CaSi contact to AlGaN₂(0001) by DFT (r2SCAN) -> interfacial energy σ 1.18 J/m2
AuIn₂ contact to β-Ga₂O₃(001) by DFT (r2SCAN) -> interfacial energy σ 1.37 J/m2
HfSi₂ contact to Si(111), with interfacial P by DFT (r2SCAN) -> interfacial energy σ 0.96 J/m2
TiH₂ contact to 4H-SiC(0001) by DFT (r2SCAN) -> interfacial energy σ 0.91 J/m2
LaIr₅ contact to CdTe(001) by DFT (r2SCAN) -> interfacial energy σ -0.76 J/m2
TiSi contact to Si(001), with interfacial Bi by DFT (r2SCAN) -> interfacial energy σ 1.68 J/m2
Nb₃Ir contact to N-terminated diamond(111) by DFT (r2SCAN) -> interfacial energy σ 5.82 J/m2
K contact to CdTe(001) by DFT (r2SCAN) -> interfacial energy σ -1.96 J/m2